SnGeSi$_2$O$_8$ (space group P1), +2.4% biaxial strain in the (001) plane by PBEsol -> lattice parameter a 5.158 Å, lattice parameter b 5.161 Å, lattice parameter c 7.271 Å, theoretical density 3.221 g/cm3, average nearest-neighbour interatomic distance 1.683 Å, shortest O–neighbor distance in the first coordination shell 1.618 Å
RhPt$_2$Pd$_2$Au$_3$ (space group P2/m) by PBE -> lattice parameter a 4.939 Å, lattice parameter b 2.828 Å, lattice parameter c 9.397 Å, theoretical density 16.66 g/cm3, average nearest-neighbour interatomic distance 2.792 Å, interaxial angle β in the conventional cell 100.0 deg
Ti5Si3C (space group P63/mcm), +0.5% biaxial strain in the (0001) plane by PBEsol -> lattice parameter a 7.447 Å, lattice parameter c 5.091 Å, theoretical density 4.558 g/cm3, average nearest-neighbour interatomic distance 2.384 Å, shortest C–neighbor distance in the first coordination shell 2.146 Å, longest center-to-vertex distance in the C coordination polyhedron 2.146 Å
Sr2ZrTiO6 (space group P4mm) by PBEsol -> lattice parameter a 4.003 Å, lattice parameter c 8.158 Å, theoretical density 5.213 g/cm3, average nearest-neighbour interatomic distance 2.100 Å